Crystal  Space group  System  Functional  Average DOS within approximately ±0.4 eV of the Fermi level [states/eV per atom]
platinum nickel silicide (PtNi₃Si₄)  R3  Ge_{Si} defect (next to 6 Ni, 1 Pt and 6 Si), 6.25% Ge  DFT-r2SCAN  0.345